Simulation summary

GeSb2Se2Te2 (R3m, No. 160) / HSEsol / calculated width of the largest electronic gap close to EF 0.255 eV / calculated HOMO-LUMO gap 0.255 eV
SnSiGeO6 (P1, No. 1) / HSE06@PBE / calculated width of the largest electronic gap close to EF 4.807 eV / calculated HOMO-LUMO gap 4.807 eV